Calculated properties

Formula, Symmetry, Method, Result, experimental value
MoRe3Te2Se4S2, P1, DFT-r2SCAN, theoretical density 7.84 g/cm3; energy above the convex hull of competing phases 133 meV per atom; crystal binding energy relative to isolated atoms 4.44 eV/atom, -
copper aluminum ditelluride, P-4m2, r2SCAN+rVV10, theoretical density 5.32 g/cm3; energy above the convex hull of competing phases 7 meV per atom; crystal binding energy relative to isolated atoms 3.61 eV/atom, "CuAlTe2 (chalcopyrite, I-42d): density 5.5 g/cm³"
PtK₂C₂, P-3m1, DFT-r2SCAN, theoretical density 4.16 g/cm3; energy above the convex hull of competing phases -56 meV per atom; crystal binding energy relative to isolated atoms 4.70 eV/atom, -
HgMg₂F₆, P4₂/mnm, DFT-r2SCAN, theoretical density 5.30 g/cm3; energy above the convex hull of competing phases 46 meV per atom; crystal binding energy relative to isolated atoms 4.07 eV/atom, -
V₁₃S₂₄, R-3, DFT-r2SCAN, theoretical density 3.56 g/cm3; energy above the convex hull of competing phases 29 meV per atom; crystal binding energy relative to isolated atoms 4.63 eV/atom, -
CdCa₃O₄, Pm-3m, DFT-r2SCAN, theoretical density 4.55 g/cm3; energy above the convex hull of competing phases 2 meV per atom; crystal binding energy relative to isolated atoms 5.07 eV/atom, -
IrGe2, Fm-3m, DFT-r2SCAN, theoretical density 10.82 g/cm3; energy above the convex hull of competing phases 52 meV per atom; crystal binding energy relative to isolated atoms 5.18 eV/atom; Fermi-level density of states 0.38 per eV per atom, -
GaHfNi₂, P6₃/mmc, revTPSS, theoretical density 10.92 g/cm3; Fermi-level density of states 0.58 per eV per atom, -
Ti₂CeLaBa₂N₆, P2₁, DFT-r2SCAN, theoretical density 5.77 g/cm3; energy above the convex hull of competing phases 6 meV per atom; crystal binding energy relative to isolated atoms 5.75 eV/atom, -
Ni2V2O7, P-3, r2SCAN+rVV10, theoretical density 4.68 g/cm3; energy above the convex hull of competing phases 119 meV per atom; crystal binding energy relative to isolated atoms 5.60 eV/atom, -
Nb₂MoO₁₄S₂, P-1, r2SCAN+rVV10, theoretical density 3.83 g/cm3; energy above the convex hull of competing phases 14 meV per atom; crystal binding energy relative to isolated atoms 5.53 eV/atom, -
MoKS₂, P2/m, DFT-r2SCAN, theoretical density 2.62 g/cm3; energy above the convex hull of competing phases 241 meV per atom; crystal binding energy relative to isolated atoms 3.95 eV/atom, -
Ge₁₆HF₃₁, P1, r2SCAN+D4, theoretical density 3.90 g/cm3; energy above the convex hull of competing phases 28 meV per atom, -
BiICl4, C2/c, r2SCAN+D4, theoretical density 3.90 g/cm3; energy above the convex hull of competing phases 41 meV per atom, -
Se₂S, C2, r2SCAN+rVV10, theoretical density 4.04 g/cm3; crystal binding energy relative to isolated atoms 2.79 eV/atom, -
NdBa₂N₂, P-3m1, r2SCAN+rVV10, theoretical density 5.66 g/cm3; energy above the convex hull of competing phases 38 meV per atom; Fermi-level density of states 0.40 per eV per atom, -